Crystal & Symmetry & Method & Remark & Highest phonon wavenumber at q = 0 (without LO–TO splitting) [1/cm] \\
\hline
hexagonal B$_{4}$LaZr & P6/mmm & PET-OMAD-S (machine-learned potential) & without LO-TO splitting & 786 \\